Simulation summary

| compound | system | theory | remark | result |
|---|---|---|---|---|
| amorphous In-Zn oxide (In:Zn = 5:1) | 12 Zn atoms, defect-free, quenched sample 1 | r2SCAN with semicore states | such values missed their lab check; a learned potential made the glass | absolute zinc-67 quadrupolar coupling C_Q averaged over all zinc atoms 22.3 MHz; ⟨abs(C_Q)⟩ of ⁶⁷Zn over the 8 sites with 4 Zn–O bonds each 22.9 MHz; ⟨abs(C_Q)⟩ of ⁶⁷Zn over the 4 sites with 5 Zn–O bonds each 21.2 MHz |
| atomic Al(ads) on the Al-terminated (100) plane of CsCl-type RhAl | ideal cut, lowest-energy termination | PBEsol | not checked against measurements; this ideal face wouldn't be stable in equilibrium | ΔEf^eff vs. stoichiometric bulk at 300 °C 0.37 eV |
| Al substituting for Cu at the coincidence interface of Al-terminated θ-CuAl2(001) with Ti(0001) | one antisite atom per 1.08 nm², matched at 3:15 surface cells, rotated by 15°, Ti strained by 0.1% and -3.6% | r²SCAN | not checked against measurements; an idealized interface, with no sites tried inside the Ti; the partner has distorted; the host has moments that may be an artifact; the interface was relaxed in a higher electronic state; the conductor would break within itself first | free-surface segregation energy of an antisite atom from a substitutional site in bulk CuAl2 to the CuAl2 fracture surface (negative if bound) -0.33 eV |
| coincidence interface of tetragonal MoSi2(110) with Ti-terminated TiN(111) | matched at 4:9 surface cells, rotated by 0.1°, TiN strained by 0.9% and 0.6% | r²SCAN | this method missed its lab check; an idealized interface | interfacial adhesion energy 4.33 J m-2 |
| gaseous VO⁻ | triplet, anion of: vanadium monoxide | ωB97M-V//ωB97X-D3(BJ) | the singlet is spin-contaminated, so the true gap is probably about twice this | Eel(S = 0) − Eel(S = 1) 0.44 eV |
| bare Pt(111) | reaction [C5H14NSi]* + MoO2Cl2 → Cl* + [C5H14NSi]MoO2Cl* at a full inhibitor layer of (dimethylamino)trimethylsilane (bound by SiMe3(NMe2) → SiC5H14N* + ½ H2; 1.8 per nm²), 1.67 nm² cell, gas at 10 Pa | transition-state theory on optB88-vdW//r2SCAN+rVV10 | not checked against measurements; from a constrained structure, not a true saddle; the top may be a constrained point on the way into the layer; with estimated vibrations | base-10 logarithm of the unimolecular rate constant from the adsorbed state in s⁻¹ at 400 °C 9.3 |
| dissociative electron attachment to gas-phase TiF4(THF) yielding F and TiF3(THF)⁻ as a loosely bound ion–neutral complex | thf: tetrahydrofuran | r2SCAN-D4//ωB97X-D3(BJ) | not checked against measurements; a ground state's spin is unsure | reaction threshold energy from thermochemistry at 0 K 5.59 eV |
| F/a-Al2O3 at 7.2 F atoms nm⁻² | C atom (bonded to 3 H and Al; one of 2 alike) of intact adsorbed AlMe3, coverage 0.90 per nm² | r2SCAN on r2SCAN+rVV10 geometries | one small patch, and a learned potential made the glass; the surface is metastable, as it has a lower form; partly dissociated, with a bond stretched by over 18%; at best metastable, as a reacted form is lower; a bond of the surface opens | Q_Bader of C (ground state) -0.76 e; Bader charge on C in the core-hole state, including the charge of the hole -1.39 e; gain in QTAIM electron population of the adsorbate due to the core hole (exaggerates the charge transfer) 0.07; spread of initial-state C 1s binding-energy shifts over like sites (maximum minus minimum) 0.15 eV |